Computed values

crystal	space group	case	theory	remark	result
MgCd4Se5	R3m	+2.4% biaxial strain in the (0001) plane	DFT-r2SCAN	-	lowest optical phonon frequency at Γ (imaginary shown as negative) 26.07 1/cm
γ-CsPbI3	Pnma	uniaxially strained by -1.6% along [100]	DFT-r2SCAN	-	computed electronic band gap 2.9 eV
Mg4Cd2TeSe5	P1	-	DFT-PBEsol	-	lattice parameter a 7.418 angstrom; b-axis lattice constant 7.420 angstrom; length of lattice vector c 7.429 angstrom; density 4.199 g/cm3; mean NN distance 2.595 angstrom; minimum first-shell distance around Mg 2.557 angstrom
Y5Zn	P4/mmm	-	DFT-PBEsol	-	lowest optical phonon frequency at Γ (imaginary shown as negative) 61.45 1/cm; ab-plane electron-phonon resistivity at 300 K 52.49 μΩ cm; phonon contribution to the c-axis resistivity at 300 K 137.8 μΩ cm; EPC constant λ 0.471; average distance an electron travels between collisions at 300 K 2.728 nm
AlPSSe3	P1	-	DFT-PBEsol	-	electron effective mass 0.58 m_e
Pb3Ge2Si	P3m1	constrained to the Sn3Ge2Si lattice	OFR2	-	DOS within ~0.2 eV of E_F 0.090 states/eV per atom
KBSiS4	I-4	-	DFT-PBEsol	-	static ε_r 7
SrGaInS4	P4/nbm	-	DFT-HSE06	-	computed minimum direct energy gap 3.743 eV
Ba2Cu3AgO4	C2/m	-	DFT-r2SCAN	-	computed electronic band gap 1.9 eV
ordered Sr2AsCl0.5Br0.5	P2/m	-	DFT-PBEsol	doubtful	orientationally averaged electronic relative permittivity ε_r,∞ 6.017; mean long-wavelength refractive index 2.453
TaTi2N3	P31m	-	PET-OMAD-S (machine-learned potential)	-	lowest optical phonon frequency at Γ (imaginary shown as negative) 74.71 1/cm
LaCuS2	P3m1	-	optB88-vdW	-	lowest optical phonon frequency at Γ (imaginary shown as negative) 69.06 1/cm